Calculated properties

An O atom (bonded to 1 In and 3 Zn; 1.90 Å from the defect) at interstitial H (charge -1; as a hydroxyl; nearest metals Zn at 2.4 Å, Zn at 2.5 Å, Zn at 2.5 Å, Zn at 2.5 Å and In at 3.1 Å) in amorphous In-Zn-O with In:Zn = 1:2 was studied in HSE06 on r2SCAN geometries (remark: such values missed their lab check; a learned potential made the glass; it may ionize in a larger cell; metals trap two of the electrons, and in HSE06 such forms are almost never as stable as charge +1; includes a lasting rearrangement of the glass), where its C_Q (e²qQ/h) of ¹⁷O equals 3.53 MHz.
Within HSE06, a Ca-on-Ga substitution complexed with a Zn-on-Ga substitution (CaGa–ZnGa) in hexagonal gallium nitride (charge -1, spin 1/2, about Cs symmetry, nucleus: Ga with 4 N at 1.91 to 1.96 Å, 3.42 Å from the atom with the most spin, mean of 2 alike) (remark: the isotropic part lacks core polarization) is found to have a principal value of A(⁶⁹Ga) closest to zero of -5.97 MHz, an intermediate-magnitude principal value of the ⁶⁹Ga hyperfine tensor of -7.07 MHz and a ⁶⁹Ga principal hyperfine coupling constant (largest in magnitude) of -7.37 MHz.
Within r2SCAN+rVV10, a surface Hf atom (bonded to 6 O; 1.5 Å below the adsorbate-free surface's top heavy atom) beside the adsorbed product of the step O-H* + (O)2HfCl2* → (O)3HfCl* + HCl (earlier: HfCl4 binds at O-H and loses Cl as HCl, then the grafted group loses Cl as HCl to another O-H) on hydroxylated (001) face of monoclinic-phase HfO2 bearing 7.6 bridging OH groups per square nanometer (θ = 0.95 nm⁻²) (remark: the product may have lower forms) is found to have a min. Hf-O bond distance of 2.01 Å and a longest Hf–O bond length of 2.30 Å.
The etch step (*Ge)SiI3 → *GeI + SiI2(g) (SiI2 leaving) on Ge(111), with one H on each top Ge atom (1.25 nm² cell) was studied in RPBE//r2SCAN+rVV10 (remark: r2SCAN+rVV10 missed its lab check on barriers), where its reaction barrier height equals 1.20 eV, its reverse barrier height measured from the adsorbed product state equals 0.46 eV and its overall energy barrier (largest increase from any state to a subsequent one, including desorption) equals 1.20 eV.
Within HSE06, an As-on-Al substitution (AsAl) in ordered In0.5Al0.5P [No. 115] is found to have a (+2/+1) charge transition level above the VBM of 0.72 eV, a (+2/+1) charge transition level below the CBM of 1.55 eV, a (+1/0) charge transition level above the VBM of 1.06 eV, a (+1/0) charge transition level below the CBM of 1.20 eV, a (0/−1) charge transition level above the VBM of 2.09 eV and a (0/−1) charge transition level below the CBM of 0.18 eV.
Within vdW-DF2, HCOOH adsorbed on bare Pd(111) (coverage 0.95 per nm², intact) is found to have a d_min(O_ads-Pd_surf) of 2.39 Å.
A Si dangling bond (backed by three Si, a centre of the Pb family) near the interface of SiO2/Si(001) (0.9 Å into the Si from interface 1, total charge 0, reaction: Si• + H2 → Si-H + H) was studied in r2SCAN + harmonic transition-state theory (remark: one path at one site in one model; the released atom ends up bonded, not free; only H's modes are counted; no tunnelling; the same calculation in HSE06 missed its lab check), where its hydrogen-to-deuterium isotope effect on the forward reaction rate at 125 °C equals 4.8 and its hydrogen-to-deuterium isotope effect on the forward reaction rate at 400 °C equals 2.9.
Within r2SCAN+rVV10, the reaction TiCl4 → TiCl3* + Cl* (dissociative adsorption) on uncovered TiN(100) surface (in-plane supercell area 1.16 nm²) (remark: not checked against measurements; a structure isn't fully relaxed) is found to have a reaction energy from separated reactants to product of -3.33 eV.
a Si vacancy near the interface of nitrided SiO2 on the polar faces of 4H-SiC (1.3 Å into the 4H-SiC from interface 2, the C face, (000-1), of 4H-SiC against nitrided SiO2, at a site bonded to 2 C + 2 N) was studied in HSE06 (remark: one site in one model; one charge is only metastable; includes a wider rearrangement of the stack; this method missed its lab check), where its trap energy E_T − E_V for the -2/-3 transition, with E_V of 4H-SiC equals 3.53 eV, its E_CBM − ε(-2/-3) in 4H-SiC equals -0.39 eV, its (-2/-3) charge transition level above the VBM of amorphous SiO2 equals 5.81 eV and its E_CBM(a-SiO2) − ε(-2/-3) equals 1.66 eV.
Within G0W0@ωB97X-D3(BJ)//ωB97X-D3(BJ), gaseous Ir(thd)(CO) (name: carbonyl(2,2,6,6-tetramethyl-3,5-heptanedionato)iridium) (remark: not checked against measurements) is found to have a binding energy of occupied level 31, counted from the highest, with levels of like energy grouped of 26.0 eV, a binding energy of occupied level 32, counted from the highest, with levels of like energy grouped of 31.9 eV and a binding energy of occupied level 33, counted from the highest, with levels of like energy grouped of 33.6 eV.
the gas-phase dissociation YCl2(OtBu)⁻ → YCl2⁻ + OtBu was studied in ωB97M-V//ωB97X-D3(BJ) (remark: not checked against measurements), where its dissociation energy at 0 K equals 4.60 eV.
Within r2SCAN, Be on Ga's site next to interstitial H in β-Ga2O3 [C2/m] (in its lowest form at each charge) (remark: the supercell may bias an open shell's anisotropy; not checked against measurements) is found to have a slope of defect formation energy vs. (001) biaxial tensile strain, charge state +1, Fermi level at VBM of 29 meV/% and a slope of defect formation energy vs. tensile strain, uniaxial stress along [100], charge +1, Fermi level at the valence band edge of -33 meV/%.
the product complex for the gas-phase ligand-exchange reaction GaH2F + AlH3 → GaH3 + AlH2F (spin singlet) was studied in ωB97X-D3(BJ), where its scissile Ga–F bond distance equals 3.60 Å, its Mayer bond order of the Ga–F bond broken in the reaction equals 0.00, its scissile Al–H bond distance equals 3.47 Å, its Mayer bond order of the Al–H bond broken in the reaction equals 0.00, its Ga-H bond distance (bond that forms during the reaction) equals 1.55 Å and its Ga-H MBO (bond formed on reaction) equals 0.96.
Within PBEsol ΔSCF on HSE06 geometries, an O atom (bonded to 1 Si at 1.59 Å and 1 Hf at 2.02 Å with an angle of 160°; 5.0 Å from the defect's centre; 0.2 Å into the amorphous SiO2 from the interface) at interstitial O (charge -2; 1.4 Å into the amorphous SiO2 from the interface) in a stack of amorphous HfO2 on amorphous SiO2 (remark: atoms' shifts narrowly missed their lab check; one small model of the interface; includes a wider rearrangement of the stack; a lower structure may be missing) is found to have an O 1s chemical shift relative to the same atom in the absence of the defect of -0.34 eV, an O 1s chemical shift due to initial-state effects, relative to the same atom in the defect-free system of -0.38 eV and a final-state relaxation contribution to the O 1s BE shift vs. the same atom with no defect of 0.04 eV.
the gas-phase silylation Cu(hfac)(cod) + SiH4 → Cu(SiH3)(cod) + Hhfac (Hhfac: hexafluoroacetylacetone (enol), cod: 1,5-cyclooctadiene, hfac: hexafluoroacetylacetonate) was studied in transition-state theory with Eckart tunneling on ωB97M-V//ωB97X-D3(BJ) (remark: not checked against measurements), where its log10 of the high-pressure-limit rate constant (cm³ molecule⁻¹ s⁻¹) at 100 °C equals -30.8, its log10 of the high-pressure-limit rate constant (cm³ molecule⁻¹ s⁻¹) at 200 °C equals -27.1, its log10 of the high-pressure-limit rate constant (cm³ molecule⁻¹ s⁻¹) at 300 °C equals -24.6 and its log10 of the high-pressure-limit rate constant (cm³ molecule⁻¹ s⁻¹) at 400 °C equals -22.9.
The etch step CH3F(g) → CH3 (on 1 Sb) + F (on 1 Ga) (CH3F breaking its C-F bond) on unpassivated GaSb(110) surface (A_cell = 1.58 nm²) was studied in HSE06-D3(BJ)//r2SCAN+rVV10 (remark: not checked against measurements), where its activation energy from the adsorbed state equals 0.74 eV, its E_TS (relative to separated reactants) equals 0.38 eV, its energy barrier for the reverse reaction equals 1.71 eV and its effective barrier (largest energy rise from an earlier to a later state along the pathway) equals 0.74 eV.
the reaction Si3H8* → SiH3SiH2SiH2* + H* on Ru/Si-terminated CsCl-type RuSi(110) precovered with 2.1 tmm per nm² (0.97 nm² cell, tmm: trimethylenemethane) was studied in RPBE//rev-vdW-DF2 (remark: the surface itself rearranges; an adsorbate has partly split), where its E_TS − E(separately adsorbed products) equals 1.55 eV.
a charge-neutral 180° domain wall in single-layer SnGeSe2 of the SnS type, Ge and Se above and Sn and Se below (started on a row with a lower metal, two walls per 6 cells) was studied in PBEsol (remark: not checked against measurements; the wall may be at a saddle, and functionals differ widely), where its domain wall formation energy (< 0 when stripe domains are lower in energy) equals 27.28 meV/Å and its maximum polar displacement between domain walls normalized to the single-domain value equals 0.93.
Ru at the coincidence heterointerface of Rh(111) on Si-terminated 3C-SiC(111) (areal solute density 1/0.75 nm⁻², commensurate 4:3 surface cells, θ = 30°, ε(SiC) = 0.7%, 0.7%) was studied in r2SCAN (remark: not checked against measurements; an idealized interface, with no sites tried inside the SiC; the conductor would break within itself first), where its surface segregation energy, substitutional solute in bulk Rh to the Rh fracture surface, negative if bound equals -0.10 eV.
Within rev-vdW-DF2, the reaction NiCp(NO)* → Ni(Cp)* + NO* on Al/Ni-terminated NiAl(110) precovered with 12.8 Al per nm² (0.94 nm² cell) (remark: this method missed its lab check on clean surfaces' barriers; the surface itself rearranges; it binds differently on the clean surface) is found to have a coverage-induced shift of the transition-state energy from its clean-surface value, both relative to the gas phase of -1.04 eV.
thermal ALD of ZrSi2 on Si-terminated ZrSi2(021) (axes c < a < b) from ZrCl4, then SiH4, then H2 (doses: 10 Pa for 2 s then 100 Pa for 10 s then 100 Pa for 10 s, with 5 s purges) was studied in a mean-field microkinetic model on RPBE//rev-vdW-DF2 (worse than guessing on published processes) (remark: this model missed its lab check; some by-products' volatility is assumed; no growth of ZrSi2; that may be false, as this functional puts deposition too far uphill), where its net Si GPC at 100 °C equals 0.00 atoms/nm², its net Zr GPC at 100 °C equals 0.00 atoms/nm², its net Si GPC at 200 °C equals 0.00 atoms/nm², its net Zr GPC at 200 °C equals 0.00 atoms/nm², its net Si GPC at 300 °C equals 0.0059 atoms/nm² and its net Zr GPC at 300 °C equals 0.00 atoms/nm².
Within r2SCAN, an O atom (bonded to 4 Zn; 3.04 Å from the defect) at an O vacancy (charge +2; the missing O was bonded to 4 Zn; nearest metals Zn at 1.6 Å, Zn at 1.9 Å, Zn at 2.2 Å, Zn at 2.5 Å and Zn at 3.1 Å) in amorphous Ga-Zn-O with Ga:Zn = 1:5 (remark: not checked against measurements; a learned potential made the glass; includes a lasting rearrangement of the glass; without the cell's charged background, about 0.2 eV higher per unit of positive charge; with the core hole its sign may differ) is found to have an initial-state oxygen 1s core-electron binding energy minus its mean value in the film without defects of 0.22 eV and an initial-state ΔBE(O 1s) vs. the same atom without the defect of 0.19 eV.
Within r2SCAN+rVV10, the band of the symmetric C-H stretch of CH3 bonded to C (3 modes per cell) at the reacting site before the step O-SiH2(NHtBu)* + H2O → O-SiH2(OH)* + tBuNH2 (earlier: SiH2(NHtBu)2 binds at O-H and loses NHtBu as tBuNH2) on amorphous InGaZnO4 with a surface OH density of 6.9 nm⁻² (1.2 nm² per periodic cell) (remark: such values missed their lab check in r2SCAN+rVV10; one small patch, and a learned potential made the glass) is found to have an intensity-weighted centroid of the harmonic frequencies of 2993 cm^-1, an anharmonic frequency (Morse estimate) of 2863 cm^-1 and a harmonic wavenumber ν̃ of the deuterated analogue (D instead of H) of 2151 cm^-1.
Within r2SCAN+rVV10//rev-vdW-DF2, the reaction HCOOH* → HCO* + OH* on Ru(0001) precovered with 1.3 dmpd per nm² (1.59 nm² cell, dmpd: 2,4-dimethylpentadienyl) (remark: the same calculation in rev-vdW-DF2 missed its lab check on clean surfaces' barriers; the clean surface's cell may differ in width) is found to have a coverage-induced shift of the transition-state energy from its clean-surface value, both relative to the gas phase of 0.05 eV.
An O atom (bonded to 1 In and 2 Ga; 2.86 Å from the defect) at an O vacancy (charge 0; the missing O was bonded to 2 In and 1 Ga; nearest metals In at 1.6 Å, Ga at 1.7 Å, In at 2.6 Å, In at 3.3 Å and In at 3.6 Å) in amorphous In-Ga-O with In:Ga = 2:1 was studied in r2SCAN (remark: not checked against measurements; a learned potential made the glass; with the core hole its sign may differ), where its initial-state oxygen 1s core-electron binding energy minus its mean value in the film without defects equals -0.37 eV and its initial-state ΔBE(O 1s) vs. the same atom without the defect equals 0.01 eV.
Vacancy-mediated migration of Cr in Mo3Al [No. 223] (substitutional on the Mo site, paired with V_Mo) was studied in r2SCAN (remark: this method missed its lab check; an upper bound), where its diffusion activation energy at constant vacancy concentration equals 3.15 eV.
Within r2SCAN+rVV10, the reaction Ta-N + HBr → Ta-Br + H-N of one molecule with one Ta-N bond in a-Ta3N5 (average of 3 typical bonds) (remark: this method missed its lab check on reaction energies; a learned potential made the glass; the search is unsure in glasses with a metal; many such bonds gave no path; at some sites the attacked bond doesn't fully break; the energy may include a settling of the glass; at some sites the energy may include a settling of the glass) is found to have an energy of the product minus that of the free molecule plus the empty glass of 2.23 eV.
the SiH3Cl* → SiH3* + Cl* step on Mo3Si(110) with Si termination and 8.9 Cl per nm² preadsorbed (slab cell with a surface area of 1.35 nm²) was studied in harmonic transition-state theory on RPBE//rev-vdW-DF2 (remark: the saddle has no imaginary mode on a rigid slab; the layer rearranges into a higher form than its reference, and a lower one may exist; DFT didn't follow the whole path), where its log10 k_f(200 °C) in s⁻¹ equals -33.8, its log10 k_f(300 °C) in s⁻¹ equals -26.2, its log10 k_f(400 °C) in s⁻¹ equals -20.8 and its log10 of the reactive sticking coefficient at 300 °C, neglecting site blocking by the layer equals -42.0.
the homogeneous gas-phase protolytic reaction between SiBr3OCH3 and CH3OH producing SiBr2(OCH3)2 and HBr was studied in transition-state theory with Eckart tunneling on ωB97M-V//ωB97X-D3(BJ) (remark: this method missed its lab check on rates), where its log10(k_∞/k_coll) at 100 °C equals -13.1, its log10(k_∞/k_coll) at 200 °C equals -11.6, its log10(k_∞/k_coll) at 300 °C equals -10.6 and its log10(k_∞/k_coll) at 400 °C equals -9.9.
Within r2SCAN with a full core hole, an O atom (neighbours Ga at 1.83 Å (which has 4 O), Ga at 1.85 Å (4 O), Ga at 1.98 Å (5 O)) in amorphous In-Ga-O with In:Ga = 1:5 (pristine, quenched model 1, 1 eV broadening, energies calibrated against the measured ZnO peak) (remark: such values missed their lab check; a learned potential made the glass) is found to have a X-ray absorption onset E_onset at the O K edge (0.25 Mb criterion) of 532.93 eV, a center of gravity of the O K-edge absorption from 528 to 548 eV of 538.78 eV, a X-ray absorption peak energy E_p (O K edge, 1st of 2 peaks) of 534.6 eV and an O K-edge XAS peak position (peak 2 of 2) of 539.6 eV.
an N dangling bond (backed by three Ga) with added F near the interface of Al2SiO5 on GaN(0001) (1.2 Å into the GaN from interface 2, the N face, (000-1), of GaN against Al2SiO5) was studied in TASK (remark: one site in one model; a metastable level in HSE06; a lower structure may be missing; the carrier is trapped on other atoms nearby; the same calculation in HSE06 missed its lab check), where its thermodynamic charge transition level ε(+1/0) referenced to the GaN valence band maximum equals 0.03 eV.
interstitial chlorine in amorphous indium gallium zinc oxide (In:Ga:Zn = 5:1:3) (charge -1, as a chloride ion, with Cl bonded to In at 2.75 Å, In at 2.77 Å, In at 2.81 Å) was studied in r2SCAN (remark: a learned potential made the glass), where its highest harmonic vibrational frequency of the defect atoms (host fixed) equals 227 cm^-1 and its Bader charge of that Cl equals -0.72 e.